First-principles data

Formula; Symmetry; System; Functional; Result
cubic La12Ni6Pb; Im-3, no. 204; -; r2SCAN; enthalpy of formation -0.3 eV per atom
AcFe2H6; P6/mmm; -; r2SCAN; bulk modulus B_0 93 GPa
cubic CaF3Rb; -; -; G0W0 with the Bethe-Salpeter equation (from r2SCAN); "lowest direct exciton energy (G0W0+BSE) 9.84 eV; calculated electron–hole binding energy counted in the optical gap E_opt 1.33 eV"
rhombohedral Au3Na3Sb2; R-3m, no. 166; -; r2SCAN+rVV10; calculated band gap 0.0 eV
(0001)-oriented rhombohedral Fe3MnSi4 surface; R3, no. 146; -; r2SCAN; γ_surf 2.1 J/m²
monoclinic Be2MgSe3; Cc, no. 9; -; r2SCAN+rVV10; magnetic moment per atom 0.0 μB/atom
tetragonal Co4MgSc5; P4/mmm, no. 123; -; r2SCAN; "calculated density 4.68 g/cc; energy relative to the most stable decomposition products 3 meV per atom; cohesive energy 4.33 eV per atom; total DOS at the Fermi energy 0.37 per eV per atom"
HfAu; P4/nmm; -; optB86b-vdW; magnetic moment per atom 0.0 μB/atom
KNbWO6; Ima2; -; r2SCAN+rVV10; magnetic moment per atom 0.0 μB/atom
cubic NbPdTi2; Fm-3m, no. 225; double counting: fixed, bands: pbesol, kelvin: 600; PBEsol+DMFT at 600 K with a fixed double counting; share of the density of states projected onto magnetic ions at the poorer gap edge in dynamical mean-field theory (0 if there is no gap or a wide band sets it) 0.00 %
(110)-oriented orthorhombic AlInN2 surface; Pna21, no. 33; -; r2SCAN; γ_surf 1.9 J/m²
orthorhombic Co2Ga3La3; Cmcm, no. 63; -; r2SCAN; "maximum local moment m_max 1.57 Bohr magnetons; net magnetization 0.00 T; absolute DOS spin polarization at E_F 0.00 %; energy advantage of parallel spin alignment over the best alternative arrangement -11 meV per magnetic atom"
W2FeB2; P4/mbm; -; r2SCAN; "calculated density 14.07 g/cc; energy relative to the most stable decomposition products -27 meV per atom; cohesive energy 6.97 eV per atom; total DOS at the Fermi energy 0.35 per eV per atom"
monoclinic AsS2Sb2; C2/m, no. 12; -; r2SCAN+rVV10; "shear elastic modulus 22 GPa; E 55 GPa"
orthorhombic CoGeMn2; Imm2, no. 44; -; r2SCAN; atomic volume 13 Å3/atom
orthorhombic NiOTi3; Cmcm, no. 63; -; r2SCAN; bulk modulus B_0 188 GPa